Simulation summary

r2SCAN meta-GGA predicts that LaPd5In2 in Immm has a stiffness matrix element C44 of 27.4 GPa, a stiffness matrix element C55 of 1.2 GPa and a stiffness matrix element C66 of 27.9 GPa.

r2SCAN meta-GGA predicts that orthorhombic Ga5CuTi6 in #65 has a stiffness matrix element C44 of 113 GPa, a stiffness matrix element C55 of 114 GPa and a stiffness matrix element C66 of 51.5 GPa.

r2SCAN+rVV10 predicts that monoclinic C5H4O2N2 in #11 has a stiffness matrix element C46 of 0.1 GPa.

r2SCAN meta-GGA predicts that Sc4Co3Pt in Pmmm has a stiffness matrix element C44 of 67.5 GPa, a stiffness matrix element C55 of 66.2 GPa and a stiffness matrix element C66 of 66.2 GPa.

r2SCAN meta-GGA predicts that cubic ZnAu7 in #225 has a stiffness matrix element C11 of 162 GPa, a stiffness matrix element C12 of 142 GPa and a stiffness matrix element C44 of 21.3 GPa.

r2SCAN+rVV10 gives 6R-TaSe2 in #160 a stiffness matrix element C11 of 161 GPa, a stiffness matrix element C12 of 40.2 GPa, a stiffness matrix element C13 of 10.6 GPa, a stiffness matrix element C33 of 47.4 GPa, a stiffness matrix element C44 of 14.3 GPa and a stiffness matrix element C14 of 4.4 GPa.

r2SCAN+rVV10 gives triclinic C40H24N2Ni2O10 in #2 a stiffness matrix element C44 of 4.0 GPa, a stiffness matrix element C55 of 17.5 GPa, a stiffness matrix element C66 of 6.9 GPa, a stiffness matrix element C14 of 5.2 GPa, a stiffness matrix element C15 of -6.7 GPa and a stiffness matrix element C16 of 1.6 GPa.

r2SCAN meta-GGA predicts that ScIn4 in I4/m (remark: elastically unstable) has a stiffness matrix element C11 of 54.1 GPa, a stiffness matrix element C12 of 70.6 GPa, a stiffness matrix element C13 of 47.5 GPa, a stiffness matrix element C33 of 78.8 GPa, a stiffness matrix element C44 of 8.3 GPa and a stiffness matrix element C66 of 14.1 GPa.

r2SCAN meta-GGA predicts that orthorhombic Zn3Cu3Pt2 in #47 has a stiffness matrix element C11 of 222 GPa, a stiffness matrix element C12 of 143 GPa, a stiffness matrix element C13 of 150 GPa, a stiffness matrix element C22 of 218 GPa, a stiffness matrix element C23 of 149 GPa and a stiffness matrix element C33 of 222 GPa.

r2SCAN meta-GGA predicts that orthorhombic RhRuMoW in #47 has a stiffness matrix element C11 of 482 GPa, a stiffness matrix element C12 of 227 GPa, a stiffness matrix element C13 of 227 GPa, a stiffness matrix element C22 of 409 GPa, a stiffness matrix element C23 of 280 GPa and a stiffness matrix element C33 of 410 GPa.

r2SCAN meta-GGA gives monoclinic Ga2Co4LaCa2 in #12 a stiffness matrix element C46 of 4.1 GPa.

r2SCAN meta-GGA predicts that monoclinic Pt8Pd2Mn in #12 has a stiffness matrix element C46 of -2.9 GPa.

r2SCAN+rVV10 predicts that SiAsS in P-1 has a stiffness matrix element C24 of 3.9 GPa, a stiffness matrix element C25 of -0.2 GPa, a stiffness matrix element C26 of -0.6 GPa, a stiffness matrix element C34 of 0.0 GPa, a stiffness matrix element C35 of 3.1 GPa and a stiffness matrix element C36 of 0.3 GPa.

r2SCAN+U gives monoclinic SnCrO4 in #12 a stiffness matrix element C11 of 418 GPa, a stiffness matrix element C12 of 4.4 GPa, a stiffness matrix element C13 of 130 GPa, a stiffness matrix element C22 of 451 GPa, a stiffness matrix element C23 of 178 GPa and a stiffness matrix element C33 of 469 GPa.

r2SCAN meta-GGA predicts that cubic ZrGe in #225 has a stiffness matrix element C11 of 265 GPa, a stiffness matrix element C12 of 41.6 GPa and a stiffness matrix element C44 of 30.6 GPa.

r2SCAN meta-GGA gives Ta4Ru in I4/m a stiffness matrix element C16 of -5.2 GPa.

r2SCAN meta-GGA predicts that hexagonal ordered Ba0.5Ca0.5Pt in #187 has a stiffness matrix element C11 of 80.0 GPa, a stiffness matrix element C12 of 39.6 GPa, a stiffness matrix element C13 of 47.9 GPa, a stiffness matrix element C33 of 126 GPa and a stiffness matrix element C44 of 19.9 GPa.

r2SCAN meta-GGA gives β-CdC2O4 a stiffness matrix element C11 of 82.6 GPa, a stiffness matrix element C12 of 38.2 GPa, a stiffness matrix element C13 of 67.8 GPa, a stiffness matrix element C22 of 51.3 GPa, a stiffness matrix element C23 of 32.8 GPa and a stiffness matrix element C33 of 172 GPa.

r2SCAN meta-GGA gives tetragonal Ag3Ti in #129 a stiffness matrix element C11 of 173 GPa, a stiffness matrix element C12 of 61.8 GPa, a stiffness matrix element C13 of 91.4 GPa, a stiffness matrix element C33 of 140 GPa, a stiffness matrix element C44 of 49.3 GPa and a stiffness matrix element C66 of 18.1 GPa.

r2SCAN meta-GGA predicts that orthorhombic AlTh in #63 has a stiffness matrix element C11 of 104 GPa, a stiffness matrix element C12 of 47.6 GPa, a stiffness matrix element C13 of 63.2 GPa, a stiffness matrix element C22 of 144 GPa, a stiffness matrix element C23 of 34.6 GPa and a stiffness matrix element C33 of 132 GPa.

r2SCAN+rVV10 gives monoclinic Ba2Se3 in #12 a stiffness matrix element C46 of -10.3 GPa.

r2SCAN+U gives triclinic VGdO3 in #2 a stiffness matrix element C45 of 7.5 GPa, a stiffness matrix element C46 of -18.1 GPa and a stiffness matrix element C56 of -3.9 GPa.

r2SCAN meta-GGA gives cubic ZnIrLa4 in #216 a stiffness matrix element C11 of 72.3 GPa, a stiffness matrix element C12 of 39.5 GPa and a stiffness matrix element C44 of 20.1 GPa.

r2SCAN+rVV10 predicts that monoclinic PbN2H6Br2 in #12 has a stiffness matrix element C44 of 2.6 GPa, a stiffness matrix element C55 of 4.4 GPa, a stiffness matrix element C66 of 0.5 GPa, a stiffness matrix element C15 of -4.6 GPa, a stiffness matrix element C25 of -3.6 GPa and a stiffness matrix element C35 of -4.5 GPa.